Task: estimate the r²SCAN on r²SCAN+rVV10 geometries result for a surface O atom (bonded to Si, and to W of the adsorbate; 0.4 Å below the adsorbate-free surface's top heavy atom) beside the adsorbed product of the step O-W(NtBu)2(NMe2)* + O3 → O-W(NtBu)2(NMeCH2-OOOH)* (earlier: W(NtBu)2(NMe2)2 binds at O-H and loses NMe2 as HNMe2) on (101) surface of α-cristobalite SiO2 with a single-silanol density of 4.9 nm⁻² (at a coverage of 0.61/nm²) (remark: the product may have lower forms).
Answer: ground-state Bader charge of O -1.43 e and q_Bader(O) with the core hole (hole charge included) -0.83 e

Q: What does r²SCAN molecular dynamics give for the recoil ejection of Si from the surface of H-covered Si0.5Ge0.5(100)(2×1) (two H per dimer, one on each atom) (kick along the outward normal to the Si atom, which has 3 Si-Ge and 1 Si-Si bonds to the surface and lies 2.69 Å below the highest atom, 1.22 nm² cell at 0 K) (remark: not checked against measurements; it probably has to squeeze past another atom; from the kinematics of one elastic head-on hit from behind, so not a sputtering threshold)?
A: The minimum incident He ion energy to reach the recoil threshold is 25.9 eV, the minimum incident Ne ion energy to reach the recoil threshold is 11.6 eV, the minimum incident Ar ion energy to reach the recoil threshold is 11.7 eV, the minimum incident Kr ion energy to reach the recoil threshold is 15.0 eV, the minimum incident Xe ion energy to reach the recoil threshold is 19.5 eV and the minimum electron kinetic energy needed to reach the recoil threshold is 128 keV.

Q: What does HISS give for V_O in amorphous In-Y-O (In:Y = 5:1 at. ratio) (mean across sites) (remark: a learned potential made the glass; not checked against measurements)?
A: The minimum one-hop energy barrier for vacancy migration, charge +2 is 0.72 eV.

Q: What does ωB97M-V/SMD//B3LYP-D4 give for In–O bond cleavage in the indium silicate cluster model [In(OH)3–OSi(OH)3]⁻ by aqueous HCl (extra explicit H2O: 3, etchant: 1 mol/L, preassociated, pathway: metal binds incoming ligand first) (remark: this method missed its lab check; the metal has fewer neighbors than in many solids, so may react far more easily than its film; the metal may hold too few waters; ωB97M-V's barriers on metals are below measured ones; forms with a further bridge, which can be much lower, were left out)?
A: The implicit solvation contribution to the free energy barrier at 25 °C is 4.5 kJ/mol, the zero-point correction to the Gibbs free energy barrier at 25 °C is -20.4 kJ/mol, the thermal correction to ΔH‡ at 25 °C (ZPE not included) is -3.4 kJ/mol and the −TΔS contribution to ΔG‡ at 25 °C is 6.9 kJ/mol.

Task: estimate the HSE06 ΔSCF on r²SCAN geometries result for an O atom (neighbours Ga at 1.87 Å (which has 4 O), Zn at 2.00 Å (4 O), Zn at 2.01 Å (4 O), In at 2.23 Å (3 O); 3.14 Å from the defect) at an O vacancy holding one H (charge -1; as H on metal; the missing O was bonded to 2 In and 2 Zn; nearest metals Zn at 1.8 Å, Zn at 1.9 Å, In at 2.4 Å, In at 3.1 Å and Zn at 3.5 Å) in amorphous In-Ga-Zn oxide (In:Ga:Zn = 2:1:3) (remark: not checked against measurements; a learned potential made the glass; the structure isn't a minimum in HSE06; it may ionize in a larger cell; metals trap two of the electrons, and in HSE06 such forms are almost never as stable as charge +1; without the cell's charged background, about 0.2 eV higher per unit of positive charge).
Answer: oxygen 1s core-level binding energy minus its mean value in the film without defects -0.08 eV

Task: estimate the HSE result for a Va(Se)-H(i) pair in sphalerite ZnSe (most stable configuration of each charge state) (remark: not checked against measurements).
Answer: (-/+) level relative to the valence band maximum 2.09 eV, pressure coefficient of the energy separation from the VBM up to the (+1/-1) level -58 meV/GPa and linear pressure coefficient of E_CBM − ε(+1/-1) 131 meV/GPa

Q: What does HSE06 ΔSCF on r²SCAN+rVV10 geometries give for an O atom (in ClOS; bonded to S, and to Hf of the surface) of reacted SOCl2 (split into ClOS (on Hf and O) and Cl (on Hf)) on bare monoclinic-phase HfO2 (-111) substrate (at a coverage of 0.76/nm²) (remark: its lab check passed, but had no case like this; other products may be lower)?
A: The O 1s BE (vs. E_vac of the adsorbate-free surface, one-point calibration to experiment) is 537.90 eV and the binding energy offset of the oxygen 1s photoemission peak from the substrate's own peak is 2.41 eV.

Task: estimate the B2GP-PLYP-D3(BJ)//ωB97X-D3(BJ) result for the unimolecular gas-phase decomposition of Cr(CO)4(NH3) to Cr(CO)3(NH3) + CO (remark: not checked against measurements).
Answer: bond dissociation energy at 0 K 1.74 eV

Q: What does ωB97M-V/SMD//B3LYP-D4 give for the third transition state in the aqueous cleavage of the Si-O bond of Si(OSiH3)F2-OSiH3 (a cluster model of SiO2) by H3PO4 (4 further explicit waters, etchant at 1 mol/L, associative path; at this point: Si-O breaks)?
A: The Si–O(leaving group) Wiberg bond index is 0.19, the intrinsic atomic orbital partial charge on the central silicon atom is 2.02 e and the IAO charge on the leaving O is -0.87 e.

Q: What does B3LYP-D4/C-PCM give for the second transition state in the aqueous cleavage of the Si-O bond of Si(NH2)(OH)2-OSiH3 (a cluster model of silicon oxynitride) by HF with H3PO4 (3 further explicit waters, etchant at 1 mol/L, its parts already together, associative path; at this point: Si-O breaks and 2 H transfers)?
A: The r(Si–O_leaving) is 2.323 Å and the magnitude of the imaginary vibrational frequency is 140 cm^-1.

Task: estimate the r²SCAN+rVV10 result for a shorted capacitor of tetragonal (P4mm) BaTiO3 (001) on SrO-ended SrRuO3(001) and under SrO-ended SrMoO3(001) (17 cation planes thick, ending in TiO2, cubic perovskite SrRuO3 and cubic perovskite SrMoO3 strained to fit the film, abrupt single-domain model, polarized away from the top interface, planes counted from the interface that the polarization points away from) (remark: not checked against measurements).
Answer: DOS(E_F) of cation plane 7 1.8e-05 per eV per cation, DOS(E_F) of cation plane 8 2.1e-07 per eV per cation, DOS(E_F) of cation plane 9 4.6e-06 per eV per cation, DOS(E_F) of cation plane 10 1.7e-07 per eV per cation, DOS(E_F) of cation plane 11 2.8e-05 per eV per cation and DOS(E_F) of cation plane 12 1.8e-06 per eV per cation

Task: estimate the r²SCAN+rVV10 result for one S atom on free-standing graphene with a single C vacancy whose 3 rim atoms are replaced by N (at the landing position).
Answer: vertical distance from the central plane of the sheet 1.36 Å, Bader charge on S 0.82 e, magnetic moment of S inside the projector-augmented-wave sphere 0.06 Bohr magnetons, distance d(S–N) from the guest S to the sheet's closest N 1.72 Å, largest sheet-atom displacement 0.62 Å and total spin magnetic moment 1 Bohr magnetons